## Mo2MnVPt4 (space group Cmmm)
PET-OMat-S (machine-learned potential) results
formation energy per atom: -0.3 eV/atom

## MgLi2TiSe4 (space group I-4)
LDA results
formation energy per atom: -1.1 eV/atom

## MnZnGe (space group P4/nmm)
SevenNet-0 (machine-learned potential) results
remark: not the ground state
formation energy per atom: 0.0 eV/atom

## CaLiSn (space group I4/mmm)
HSE06 results
formation energy per atom: -0.5 eV/atom

## Ta2V3Fe (space group R-3m)
MS-PBEl results
formation energy per atom: -0.2 eV/atom

## AgInSn2 (space group Pmm2)
HSE06 results
remark: doubtful: it relaxed to a cell whose proportions differ from the given one's by over 8%
formation energy per atom: 0.1 eV/atom

## SrYCuSe3 (space group Cmcm)
PBEsol results
formation energy per atom: -1.6 eV/atom

## Ca2PdPtH8 (space group C2/m)
r2SCAN results
formation energy per atom: -0.5 eV/atom